Computed values

## SiHCl3(a) → SiCl3(a) + H(a) on the Mo(111) facet
optB88-vdW//rev-vdW-DF2 results
remark: not checked against measurements
reaction energy (each species adsorbed separately): -2.39 eV

## SiI2CH3(ads) → SiICH3(ads) + I(ads) on Si-terminated NbSi2(10-12)
RPBE//rev-vdW-DF2 results
remark: not checked against measurements
reaction energy (each species adsorbed separately): -0.44 eV

## clean (100) surface of TiN, reaction MoO2Cl2 → MoO2Cl* + Cl* at a full inhibitor layer of CF3COOH (bound by CF3COOH → C2O2F3* + ½ H2; 5.6 per nm²), 1.78 nm² supercell
rev-vdW-DF2//r2SCAN+rVV10 results
remark: not checked against measurements
reaction energy (from the separated reactants to the adsorbed products): 2.86 eV

## ring opening of adsorbed cyclo[CCCCHCHCH] to CCHCHCHCC* on Rh(211)
r2SCAN+rVV10//rev-vdW-DF2 results
remark: not checked against measurements; the slab's lower magnetic state isn't used
reaction energy (each species adsorbed separately): -0.79 eV

## amorphous SiO2 with 4.1 OH per 100 Å² of surface, reaction Mo(cht)(CO)3 → Mo(cht)(CO)2* + CO (Mo(cht)(CO)3 = tricarbonyl(cycloheptatriene)molybdenum), 1.45 nm² supercell
HSE06-D3(BJ)//r2SCAN+rVV10 results
remark: not checked against measurements; one patch of a glass that a learned potential made; the slab has a lower form
reaction energy (from the separated reactants to the adsorbed products): 0.43 eV
reaction energy (from the separated reactants to the separated products): 0.58 eV
desorption energy of the gaseous product: 0.15 eV

## reaction Al(C2H5)(Cp)* → Al(C2H5)* + (Cp)* on Al-terminated Al3Ta(110)
rev-vdW-DF2 results
remark: this method puts whole depositions too far uphill
reaction energy (each species adsorbed separately): 0.09 eV

## the reaction CH2C(CH2)CH2O* → CH2C(CH2)CHO* + H* on Ru(0001)
RPBE//rev-vdW-DF2 results
remark: not checked against measurements
reaction energy (each species adsorbed separately): -0.43 eV

## splitting of surface-bound SiN into adsorbed nitrogen and silicon atoms on Al/Ni-terminated NiAl(110)
RPBE//rev-vdW-DF2 results
remark: not checked against measurements
reaction energy (each species adsorbed separately): 0.45 eV